Simulation summary

PBE predicts that a (110) slab of L10 PtNi in P4/mmm, #123 (5.8 Å film) has an average nearest-neighbour interatomic distance of 2.599 angstrom, a z_max − z_min of the slab's atomic positions of 3.773 angstrom and a shortest interatomic distance d_min of 2.582 angstrom.
PBE predicts that a (110) slab of cubic AlP (5.8 Å film) has an average nearest-neighbour interatomic distance of 2.353 angstrom, a z_max − z_min of the slab's atomic positions of 4.256 angstrom and a shortest interatomic distance d_min of 2.333 angstrom.
PBE gives a (100) slab of tetragonal Li₂KPS₄ in I4̄2m, #121 (6.5 Å film) an average nearest-neighbour interatomic distance of 2.278 angstrom, a z_max − z_min of the slab's atomic positions of 5.734 angstrom and a shortest interatomic distance d_min of 2.027 angstrom.
r2SCAN gives the (101) surface of β-Cu2HgI4 in I-42m (10.8 Å film) an average nearest-neighbour interatomic distance of 2.579 angstrom, a z_max − z_min of the slab's atomic positions of 9.998 angstrom and a shortest interatomic distance d_min of 2.513 angstrom.
PBE predicts that a (100) slab of orthorhombic ordered Ga₀.₈Al₀.₂Sb in Imm2, #44 (6.6 Å film) has an average nearest-neighbour interatomic distance of 2.683 angstrom, a z_max − z_min of the slab's atomic positions of 4.917 angstrom and a shortest interatomic distance d_min of 2.669 angstrom.
PBEsol predicts that a (110) slab of modified-fluorite RuO₂ (3.4 Å film) has an average nearest-neighbour interatomic distance of 1.878 angstrom, a z_max − z_min of the slab's atomic positions of 2.831 angstrom and a shortest interatomic distance d_min of 1.836 angstrom.
PBEsol predicts that a (110) slab of cubic HgTe in F4̄3m, #216 (4.6 Å film) has an average nearest-neighbour interatomic distance of 2.743 angstrom, a z_max − z_min of the slab's atomic positions of 2.815 angstrom and a shortest interatomic distance d_min of 2.743 angstrom.
PBEsol predicts that a (110)-cut slab of LuSe (about 10 Å thick, with Sc for the outermost Lu) has an average nearest-neighbour interatomic distance of 2.674 angstrom, a thickness d from the bottommost to the topmost atom of 8.040 angstrom and a substituent–host nearest-neighbor distance in the film of 2.562 angstrom.
PBEsol gives a (110) slab of orthorhombic tridymite (SiO₂) in C222₁, #20 (8.7 Å film) an average nearest-neighbour interatomic distance of 1.620 angstrom, a z_max − z_min of the slab's atomic positions of 5.430 angstrom and a shortest interatomic distance d_min of 1.594 angstrom.
PBEsol gives a (001) slab of rocksalt PbTe (9.7 Å film) an average nearest-neighbour interatomic distance of 3.126 angstrom, a z_max − z_min of the slab's atomic positions of 6.358 angstrom and a shortest interatomic distance d_min of 3.073 angstrom.
PBEsol predicts that a (001)-cut slab of TiLiO₂ (about 8 Å thick, with Fe for the outermost Ti) has an average nearest-neighbour interatomic distance of 1.994 angstrom, a thickness d from the bottommost to the topmost atom of 6.765 angstrom and a substituent–host nearest-neighbor distance in the film of 2.014 angstrom.
PBE predicts that a (001) slab of monoclinic ordered Ge₀.₅Si₀.₅O₂ in P2₁, #4 (21.4 Å film) has an average nearest-neighbour interatomic distance of 1.673 angstrom, a z_max − z_min of the slab's atomic positions of 21.11 angstrom and a shortest interatomic distance d_min of 1.634 angstrom.
PBEsol predicts that the (11-20) surface of BaAg2Ga in R-3m (9.1 Å film) has an average nearest-neighbour interatomic distance of 2.834 angstrom, a z_max − z_min of the slab's atomic positions of 6.980 angstrom and a shortest interatomic distance d_min of 2.641 angstrom.
PBEsol predicts that a (001) slab of orthorhombic BaS₂ in Cmcm, #63 (6.0 Å film) has an average nearest-neighbour interatomic distance of 2.431 angstrom, a z_max − z_min of the slab's atomic positions of 3.060 angstrom and a shortest interatomic distance d_min of 2.125 angstrom.
PBE gives a (001)-cut slab of AgLi (about 9 Å thick, with Pd for the outermost Ag) an average nearest-neighbour interatomic distance of 2.716 angstrom, a thickness d from the bottommost to the topmost atom of 7.728 angstrom and a substituent–host nearest-neighbor distance in the film of 2.659 angstrom.
PBEsol gives a (112̄0) slab of alpha-GeTe (6.2 Å film) an average nearest-neighbour interatomic distance of 2.670 angstrom, a z_max − z_min of the slab's atomic positions of 4.036 angstrom and a shortest interatomic distance d_min of 2.564 angstrom.